## bilayer of GaSe-type GaInS2 (S-In-Ga-S from the bottom) on HfSe2 in AbC CbbC stacking, bottom-up stacking notation, uppercase anions, strained into a commensurate 1×1 cell
optB86b-vdW results
remark: not checked against measurements; sensitive to the choice of valence shells
energy relative to AbC AccA stacking: 75.82 meV per unit cell
distance from the top atomic plane of the lower layer to the bottom atomic plane of the upper layer: 3.612 angstrom

## bilayer of GaSe-type Ga2SeTe (Te-Ga-Ga-Se from the bottom) on SnSe2 in AbC CbbC stacking, bottom-up stacking notation, uppercase anions, strained into a commensurate 1×1 cell
HSE06-D3(BJ) on r2SCAN+rVV10 geometries results
remark: not checked against measurements; sensitive to the layer spacing, which this method didn't relax
energy relative to AbC AccA stacking: 148.25 meV per unit cell

## a bilayer of GaSe-type GaInS2 (S-Ga-In-S from the bottom) on SnS2 in AbC BaaB stacking, sites lettered from the bottom, anions in capitals, strained to a common lattice
optB86b-vdW results
remark: not checked against measurements
energy relative to AbC AccA stacking: 2.49 meV per unit cell
distance from the top atomic plane of the lower layer to the bottom atomic plane of the upper layer: 3.021 angstrom
electrostatic potential jump from the vacuum below to the vacuum above: -363.4 mV
wavenumber of the rigid-layer shear mode: 17.2 cm-1
layer-breathing mode (LBM) frequency for rigid layers: 29.6 cm-1

## heterobilayer of antiparallel GaSe-type AlSe stacked on SnS2 in the AbC BaaB configuration, bottom-up stacking notation, uppercase anions, strained into a commensurate 1×1 cell
HSE06-D3(BJ) on r2SCAN+rVV10 geometries results
remark: not checked against measurements; sensitive to the layer spacing, which this method didn't relax
energy relative to AbC AccA stacking: 6.20 meV per unit cell